amorphous InGaZnO4 generated with a cooling rate of 3 K/ps, O atom (bonded to 1 In and 2 Ga at 1.82 to 2.23 Å), pristine, quenched model 4 / r²SCAN (remark: such values missed their lab check; a learned potential made the glass) / ¹⁷O quadrupole coupling constant (C_Q) 5.38 MHz / EFG asymmetry parameter η 0.38